With a mean-field microkinetic model on rev-vdW-DF2 (worse than guessing on published processes), we obtain for thermal ALD Ru on Ru(10-11), pulse sequence Ru(C5H5)(CO)2(C2H5) → HCOOH (doses: 10 Pa for 2 s then 100 Pa for 10 s, with 5 s purges) (remark: this model missed its lab check; the model has no sink for the precursor's carbon, so any that stays limits growth; no sign that the precursor is stable; rests on which adsorbates are assumed to crowd each other; the precursor may go on decomposing, so the real window may end far lower; the film may be impure) a highest temperature of the ALD window, scanned from 50 to 400 °C of 400 °C.
Calculations on the Rh(η4-C4H6)Cp/purge/O2/purge sequence for thermal ALD of Rh on Rh(211) (doses: 10 Pa for 2 s then 100 Pa for 10 s, with 5 s purges) with a mean-field microkinetic model on rev-vdW-DF2 (worse than guessing on published processes) (remark: this model missed its lab check; every site acts as a step edge in the model; the precursor already loosens a ligand as it lands; the model has no sink for the precursor's carbon, so any that stays limits growth; no sign that the precursor is stable; crowding rests on a rough rule; saturation is unsure, as dense layers rebuild the surface; the precursor may go on decomposing, so the real window may end far lower; the film may be impure) yield a highest temperature of the ALD window, scanned from 50 to 400 °C of 400 °C.
Calculations on three-step thermal Cu ALD (Cu(acac)2 → O3 → H2) on Cu(111) (doses: 10 Pa for 2 s then 100 Pa for 10 s then 100 Pa for 10 s, with 5 s purges, acac: acetylacetonate) with a mean-field microkinetic model on r2SCAN+rVV10//rev-vdW-DF2 (worse than guessing on published processes) (remark: this model missed its lab check; the precursor already loosens a ligand as it lands; the model has no sink for the precursor's carbon, so any that stays limits growth; no sign that the precursor is stable; saturation is unsure, as dense layers rebuild the surface) yield a highest temperature of the ALD window, scanned from 50 to 400 °C of 350 °C.
Calculations on nickel thermal ALD on Ni(111), precursor Ni(CH2CHCH2)2, second reactant O2, third reactant H2 (doses: 10 Pa for 2 s then 100 Pa for 10 s then 100 Pa for 10 s, with 5 s purges) with a mean-field microkinetic model on r2SCAN+rVV10//rev-vdW-DF2 (worse than guessing on published processes) (remark: this model missed its lab check; the model has no sink for the precursor's carbon, so any that stays limits growth; no sign that the precursor is stable) yield a highest temperature of the ALD window, scanned from 50 to 400 °C of 325 °C.
Calculations on thermal atomic layer deposition of W on W(110) using WH2Cp2 followed by N2O (doses: 10 Pa for 2 s then 100 Pa for 10 s, with 5 s purges) with a mean-field microkinetic model on RPBE//rev-vdW-DF2 (worse than guessing on published processes) (remark: this model missed its lab check; the precursor already loosens a ligand as it lands; the model has no sink for the precursor's carbon, so any that stays limits growth; no sign that the precursor is stable; saturation is unsure, as dense layers rebuild the surface) yield a highest temperature of the ALD window, scanned from 50 to 400 °C of 400 °C.